Calculated properties

Calculations on Sr3Zn2Bi4 (C2/m, No. 12) with r2SCAN+rVV10 yield a states at the Fermi level per eV per atom of its element (Sr 4d) of 0.25, a states at the Fermi level per eV per atom of its element (Zn 3d) of 0.009, a states at the Fermi level per eV per atom of its element (Bi 6s) of 0.032 and a states at the Fermi level per eV per atom of its element (Bi 6p) of 0.68. Calculations on RbSiH5 (Ima2) with DFT (r2SCAN) yield an electron mass (along c) of 0.46 m_e, an electron mass (along a) of 0.46 m_e and an electron mass (along b) of 0.59 m_e.